| crystal | symmetry | functional | result |
|---|---|---|---|
| ZnV4(PO4)6 | No. 2 | r2SCAN+U | splitting between the top valence band and the next same-spin band 0.02 eV |
| Ti2FeGe2 | P4/mbm | DFT (r2SCAN) | bulk modulus B 141 GPa |